Computed values

Si diffusion along the coincidence interface of Rh(111) with Si-terminated 3C-SiC(111), matched at 4:3 surface cells, rotated by 30°, SiC strained by 0.7% and 0.7% by RPBE (remark: the same calculation in r2SCAN missed its lab check; an idealized interface) -> segregation energy relative to the most stable site in bulk Rh (negative = favourable) -0.11 eV